Computed values

Crystal  Space group  System  Functional  Remark  Result
PtMg2Si  P63/mmc  Ni substituting for Pt, 1 in 8  DFT (LDA)  -  substitution energy 1.40 eV
β-Sn-type InSb  -  -  PBEsol+D3(BJ)  -  density of electronic states g(E) within roughly 0.2 eV on either side of the Fermi level 0.407 states/eV per atom; average Fermi velocity 12.07 10⁵ m/s
ordered In0.75Ga0.25N  P63mc  neutral In-on-Ga antisite, 32-atom cell, from the pure elements  DFT-PBE  doubtful: it includes the strain energy of another functional's geometry  formation enthalpy 1.98 eV
Sb2Te3  R-3m  two-dimensional crystal, 2 layers  PBE+D3(BJ)  -  energy of cleavage 0.49 J m⁻²
CdSnMg2Se4  P4/mmm  Ga substituting for Cd, 1 in 4  DFT-PBEsol  -  density of electronic states g(E) within roughly 0.4 eV on either side of the Fermi level 0.125 states/eV per atom
Bi2Sb4Se2Te7  C2/m  two-dimensional crystal, 2 layers  PBE+D3(BJ)  -  theoretical smallest valence-to-conduction band gap at the same k-point 0.449 eV
HgPt2Fe  P4/mmm  (110)-oriented surface, 4.1 Å film  DFT-PBE  -  magnetic moment 0.99 μB per atom
ScBiSb2Se2Te4  -  sheet  DFT-HSE06  -  CBM depth below vacuum 4.25 eV
Hf2S  P63/mmc  Se substituting for S, 1 in 8  DFT-PBE  -  substitution energy 0.79 eV
Ga3PAsSb  Imm2  (010)-oriented surface, 6.1 Å film  PET-OMAD-S (machine-learned potential)  -  surface energy γ 0.65 J m⁻²
Bi3Sr  -  (111) surface slab, about 12 Å thick, with Sn for the outermost Bi  PBE+D3(BJ)  -  work function 3.43 eV
In6PtGe2O9  Fm-3m  neutral Ge-on-In antisite, 36-atom cell  DFT-PBE  -  average outward displacement of the defect's nearest neighbors -0.074 Å; maximum host-atom displacement 0.312 Å
NbTaAsP  Imm2  (010)-oriented surface, 6.8 Å film  DFT-PBEsol  -  work function 4.78 eV
ZrSeTe  -  sheet  PBE+SOC  -  density of electronic states g(E) within roughly 0.4 eV on either side of the Fermi level 0.261 states/eV per atom
InGa2PAs2  I-4m2  -  PET-OMAD-S (machine-learned potential)  -  mean atomic volume 23.5 Å³/atom
MoB  I41/amd  (110)-oriented surface, 4.4 Å film  DFT-r2SCAN  -  density of electronic states g(E) within roughly 0.4 eV on either side of the Fermi level 0.478 states/eV per atom